Simulation summary

compound; space group; system; theory; nearest H–Ni separation [Å]
nickel monosilicide (NiSi); #62; defect pair of interstitial hydrogen and off-center carbon substituting for nickel, MnP structure type, 96 lattice sites, pair separation 3.95 Å, no common host nearest neighbours, C with 4 Si and 1 Ni nearest neighbours, H with 3 Ni and 1 Si; r2SCAN; 1.69